compound  space group  case  functional  remark  result
amorphous Ga2O3 network  -  one Ar atom, energetically preferred site in one glass model, centered 1.28 Å from the nearest atom of the unperturbed network, closest approach Ar–O at 2.69 Å, guest at rest  r²SCAN+rVV10  a learned potential made the glass; bonds of the glass change  Bader charge of Ar -0.02 e; largest displacement of an atom of the glass 1.94 Å; strain energy of the glass 0.60 eV; strain energy that stays once the gas is removed 0.28 eV
additional Ar atom in a-Ti35Si22N43  -  in one cell, at the most stable site, with nearby atoms Ti 2.83, N 2.90, N 2.91, N 3.03, Ti 3.15, N 3.21, Si 3.25, Ti 3.46 Å away  DFT-r2SCAN  a learned potential made the glass  Bader charge of Ar -0.07 e; rough partial volume of Ar 9.5 Å³; largest displacement of a host atom (one of Si) 0.70 Å
Al3Ni2  P-3m1, no. 164  Ar bound to the Ni vacancy, Ar surrounded by 6 Al and 1 Ni, with matrix Al pushed off the lattice sites  DFT-r2SCAN  -  Bader charge of Ar -0.23 e; Bader volume of Ar 19.2 Å³